Crystal  Symmetry  System  Theory  Calculated E_gap [eV]
HfScIr₂  P4₂/mmc  under uniaxial strain of +1.2% in the [100] direction  hybrid DFT (HSE06)  0.00
C₄H₁₁NO₂S  Pmn2₁  shear strain of +1.12% between the [100] and [001] directions  GW (G0W0 from HSE06)  9.37
VPd2  Immm  +2% biaxial strain in the (010) plane  hybrid DFT (HSE06)  0.00
Nb₂Mo₃Ru₃  Cmmm  -  DFT (r2SCAN)  0.00
Sn₅SSe₅Te₄  P3m1  +1% equibiaxial strain in (0001)  HSE06+D3(BJ)  0.00
C₁₈H₈N₄O₂  C2/m  pressurized to 1 GPa  vdW-DF-cx  1.32
Hf₃ZrO₈  P-4m2  -3% equibiaxial strain in (110)  DFT-PBEsol  4.03
WCo₃Si₅  I-4m2  -  HISS+SOC  0.00